DFT results

Formula	Case	Method	Remark	Valence band maximum below the vacuum level [eV]
ordered VS₁.₅Se₀.₅	two-dimensional (2D) nanosheet	DFT (r2SCAN)	doubtful	5.96